compound  symmetry  case  functional  remark  result
Cd3PAs  Cmme, No. 67  -  DFT (PBE)  -  electronic density of states near the Fermi level (within about 0.2 eV) 0.201 states/eV per atom
WC-type MoN  P-6m2  -  DFT (PBEsol)  -  electronic density of states near the Fermi level (within about 0.2 eV) 0.529 states/eV per atom; mean magnitude of the group velocity on the Fermi surface 6.434 10⁵ m/s
Cd4SnSeTe4  R3m, No. 160  -  DFT (PBEsol)  doubtful  electronic density of states near the Fermi level (within about 0.2 eV) 0.218 states/eV per atom
Y2GaIn2As  Amm2, No. 38  at 1 GPa  LAK  -  electronic density of states near the Fermi level (within about 0.2 eV) 0.288 states/eV per atom
MnCoPtNi  Imma, No. 74  -  DFT (PBEsol)  -  electronic density of states near the Fermi level (within about 0.2 eV) 1.216 states/eV per atom; maximum local spin moment 3.006 μB
LaPt5  P6/mmm, No. 191  +0.8% uniaxial strain along [1-100]  DFT-LDA  doubtful  electronic density of states near the Fermi level (within about 0.2 eV) 0.737 states/eV per atom
TaNb2CN2  Immm  -  DFT (PBE)  -  electronic density of states near the Fermi level (within about 0.2 eV) 0.438 states/eV per atom
Hf2ZrBC2  P3m1, No. 156  -1% uniaxial strain along [0001]  DFT (PBEsol)  -  electronic density of states near the Fermi level (within about 0.2 eV) 0.248 states/eV per atom
CaCuOTe  Cmcm, No. 63  -  revTPSS  -  electronic density of states near the Fermi level (within about 0.2 eV) 0.240 states/eV per atom
Ge7C  P3m1, No. 156  +1.6% biaxial strain in the (0001) plane, other dimensions held  revTPSS  doubtful: the k-mesh, or the interpolation on it, may be too coarse  electronic density of states near the Fermi level (within about 0.2 eV) 0.096 states/eV per atom
FeBSe3  R-3c, No. 167  -  DFT (PBE)  doubtful  electronic density of states near the Fermi level (within about 0.2 eV) 0.680 states/eV per atom
Ru2Si  P63/mmc, No. 194  at 16 GPa  rev-vdW-DF2  -  electronic density of states near the Fermi level (within about 0.2 eV) 1.263 states/eV per atom